Simulation summary

At the r2SCAN+U level, KHg2CoO4 (I222) shows a mean electron mass of 0.80 electron masses. According to r2SCAN+rVV10, Tl2PuGeSe4 (P2/m) has a mean electron mass of 7.30 electron masses. At the r2SCAN meta-GGA level, Sr3(BO3)2 (C2/m) shows a mean electron mass of 0.60 electron masses. At the r2SCAN+rVV10 level, C14H9BrN4O (C2/m) shows a mean electron mass of 2.10 electron masses. At the r2SCAN+rVV10 level, FrCmTe2 (R-3m) shows a mean electron mass of 0.53 electron masses. According to r2SCAN+rVV10, Tl2InGaI4 (P2/m) has a mean electron mass of 0.31 electron masses. At the r2SCAN+rVV10 level, C24H24N10O2Pd (P-1) shows a mean electron mass of 1.60 electron masses. According to r2SCAN+rVV10, K7O2Cl3 (I4/mmm) has a mean electron mass of 0.51 electron masses. According to r2SCAN+U+rVV10, TlMnBrCl2 (P4/mmm) has a mean electron mass of 0.39 electron masses. At the r2SCAN+rVV10 level, Na3Ac2NpTe6 (C2/m) shows a mean electron mass of 0.48 electron masses. According to r2SCAN+U, FeP2O7 (Cc) has a mean electron mass of 15.00 electron masses. According to r2SCAN+rVV10, C16H22N8O (C2) has a mean electron mass of 3.30 electron masses. According to r2SCAN+U, SnVSbO6 (P4_2nm) has a mean electron mass of 0.36 electron masses. According to r2SCAN+U, Mg4Mn9O13 (R3m) has a mean electron mass of 0.50 electron masses. According to r2SCAN+rVV10, RbTl2BSe3 (P21/m) has a mean electron mass of 0.58 electron masses. At the r2SCAN meta-GGA level, AgIrF5 (C2/c) shows a mean electron mass of 9.80 electron masses. At the r2SCAN+rVV10 level, C20H16FeN6O10 (P-1) shows a mean electron mass of 4.70 electron masses. At the r2SCAN+rVV10 level, AlSiAsSe (P3m1) shows a mean electron mass of 0.48 electron masses. At the r2SCAN meta-GGA level, bytízite (Cu3SbSe3) shows a mean electron mass of 0.68 electron masses. According to r2SCAN meta-GGA, Sr4GeN4 (P2_1/c) has a mean electron mass of 0.34 electron masses. At the r2SCAN meta-GGA level, Pd2PuO6 (P-31m) shows a mean electron mass of 11.00 electron masses. According to r2SCAN+U, CaMg6MnO8 (P4/mmm) has a mean electron mass of 0.36 electron masses. At the r2SCAN+rVV10 level, In2GaI8 (C2/m) shows a mean electron mass of 2.90 electron masses. According to r2SCAN+rVV10, Sr6As2PI3 (C2/m) has a mean electron mass of 0.43 electron masses. At the r2SCAN+U level, Na3Sc3MoO8 (C2/m) shows a mean electron mass of 3.00 electron masses. According to r2SCAN meta-GGA, Ba2YTaO6 (C2/m) has a mean electron mass of 0.72 electron masses. According to r2SCAN meta-GGA, Sr2Cu2HfS5 (C2/m) has a mean electron mass of 0.52 electron masses. At the r2SCAN+rVV10 level, NaCaGeBr5 (C2/c) shows a mean electron mass of 1.50 electron masses. At the r2SCAN+rVV10 level, C11H10O3N2S (Cm) shows a mean electron mass of 12.00 electron masses. According to r2SCAN+rVV10, TlBaPSe4 (P2_1/m) has a mean electron mass of 0.59 electron masses. According to r2SCAN meta-GGA, K4BaV6O18 (R3c) has a mean electron mass of 18.00 electron masses. At the r2SCAN+rVV10 level, C24H26N4Ni2O16 (P-1) shows a mean electron mass of 17.00 electron masses.